Computed values

- Pd3CrS4 (P-43m): r2SCAN atomic volume 21.9 Å³ per atom
- double perovskite Ca2InNbO6: r2SCAN nearest-neighbour Nb–O distance 1.98 Å, nearest-neighbour In–O distance 2.15 Å, nearest-neighbour Ca–O distance 2.32 Å